cluster of 5 Cu atoms on Si(100)-(2×1) whose dimers each bear one NH2 group and one H atom, with the NH2 groups confined to one side of the row by r²SCAN+rVV10 (remark: this method missed its lab check; reactions weren't searched for, so a lower one may exist) -> energy difference E(surface bonds broken) − E(lowest intact form) -0.62 eV